PBEsol predicts that magnesium cadmium mercury sulfide (MgCdHg4S6) (Cm) (under uniaxial strain of +1.6% in the [100] direction) has a hole eff. mass (directional harmonic avg.) of 0.158 m_0, an elastic strain energy of 0.893 meV atom⁻¹ and a tension-positive uniaxial stress of 0.762 GPa. PBEsol gives CaIn2SiO6 (Cc) (remark: doubtful) a hole eff. mass (directional harmonic avg.) of 2.455 m_0. PBEsol predicts that lanthanum aluminum chloride (LaAlCl6) (C2) (remark: doubtful) has a hole eff. mass (directional harmonic avg.) of 5.284 m_0. r2SCAN predicts that LaAlWO6 (P312) (remark: doubtful) has a hole eff. mass (directional harmonic avg.) of 1.625 m_0. PBEsol predicts that yttrium scandium bismuth sulfide (Y2ScBiS6) (C2/m) (same cell size and shape as Y2LuScS6) (remark: doubtful: the gap is so narrow that the bands may be inverted) has a hole eff. mass (directional harmonic avg.) of 0.891 m_0. PBEsol gives scandium bismuth sulfide (ScBiS3) (R3c) (+1% (0001) biaxial strain) (remark: doubtful: two programs disagree under PBEsol) a hole eff. mass (directional harmonic avg.) of 0.955 m_0. LDA predicts that rubidium potassium copper carbide (RbKCu2C4) (P-4m2) (P = 2 GPa) (remark: doubtful) has a hole eff. mass (directional harmonic avg.) of 1.111 m_0. r2SCAN predicts that Mg3Zn2CdS3Se3 (Cm) has a hole eff. mass (directional harmonic avg.) of 0.524 m_0. LDA predicts that sodium mercury tin selenide (Na2HgSnSe4) (I-42m) (remark: doubtful) has a hole eff. mass (directional harmonic avg.) of 0.629 m_0. PBEsol predicts that SrZrSbAsO8 (Cm) (remark: doubtful) has a hole eff. mass (directional harmonic avg.) of 3.899 m_0. r2SCAN predicts that silver rhenium chloride (Ag2ReCl6) (Fm-3m) has a hole eff. mass (directional harmonic avg.) of 1.332 m_0, a largest local magnetic moment (spin contribution) of 2.453 Bohr magnetons and a median ħω of optical transitions of 7.027 eV. r²SCAN+D3(BJ) predicts that C17H15AsO4 (P1) has a hole eff. mass (directional harmonic avg.) of 2.837 m_0. rSCAN gives Ca3OTe2 (P-3m1) a hole eff. mass (directional harmonic avg.) of 0.374 m_0. PBEsol predicts that Ge2N2O (Cmc21) (+2% uniaxial strain along [010], other dimensions held) (remark: doubtful) has a hole eff. mass (directional harmonic avg.) of 1.421 m_0. PBEsol gives post-perovskite Al2O3 (P = 3 GPa) a hole eff. mass (directional harmonic avg.) of 1.030 m_0. BLYP predicts that Sn3Pb3Se5Te (P4mm) has a hole eff. mass (directional harmonic avg.) of 0.239 m_0. r2SCAN gives B6As5Sb (Pm) a hole eff. mass (directional harmonic avg.) of 0.228 m_0 and a median ħω of optical transitions of 5.764 eV. r2SCAN gives strontium magnesium sulfide (Sr4MgS5) (I4/mmm) a hole eff. mass (directional harmonic avg.) of 0.691 m_0. LDA gives C16H24I4CuN2 (C2) (remark: doubtful) a hole eff. mass (directional harmonic avg.) of 4.475 m_0. r²SCAN-L gives magnesium mercury zinc telluride (Mg2HgZn2Te5) (I-4m2) a hole eff. mass (directional harmonic avg.) of 0.330 m_0. r2SCAN gives MgSbS2I (C2/m) a hole eff. mass (directional harmonic avg.) of 0.711 m_0. rev-vdW-DF2 gives Bi4Ti3O12 (I4/mmm) a hole eff. mass (directional harmonic avg.) of 1.563 m_0. rev-vdW-DF2 gives As4Se5 (P21/m) a hole eff. mass (directional harmonic avg.) of 0.686 m_0. PBEsol gives barium calcium bismuth bromide (BaCaBiBr) (R-3m) (under uniaxial strain of -4.5% in the [1-100] direction) a hole eff. mass (directional harmonic avg.) of 1.081 m_0, an elastic strain energy of 6.908 meV atom⁻¹ and a tension-positive uniaxial stress of -1.206 GPa.